crystal & symmetry & case & method & remark & result \\
\hline
BiBr$_5$ClLi$_2$Rb & P1 & - & DFT (PBEsol) & doubtful & reciprocal of the direction-averaged inverse hole effective mass 1.920 m₀ \\
MnNb$_{2}$Pt$_{4}$V & Cmmm & - & DFT (PBEsol) & - & net magnetization 0.28 Bohr magnetons per atom \\
2H-VTe2 & P63/mmc & on the lattice of MoTe2 & r2SCAN meta-GGA & - & net magnetization 0.34 Bohr magnetons per atom \\
cubic Ta$_2$RuRh & Fm$\bar{3}$m & - & PET-OMat-S (machine-learned potential) & - & volume 16.2 A^3/atom \\